Simulation summary

## the gas-phase protolysis WCl6 + PH3 → W(PH2)Cl5 + HCl
ωB97X-D3(BJ) results
bond length r(W–Cl) (reactant 1, reacting bond): 2.27 Å
MBO(W–Cl) for the reacting bond in the first reactant: 1.17
Hirshfeld charge of W in the first reactant: 0.57 e
H–P bond length (reacting bond, second reactant): 1.42 Å
Mayer's bond order for the reacting hydrogen-phosphorus bond in the second-listed reactant: 0.98

## the gas-phase insertion WCl5 + GeH2 → W(GeH2Cl)Cl4
ωB97X-D3(BJ) results
bond length r(W–Cl) (reactant 1, reacting bond): 2.30 Å
MBO(W–Cl) for the reacting bond in the first reactant: 1.10
Hirshfeld charge of W in the first reactant: 0.51 e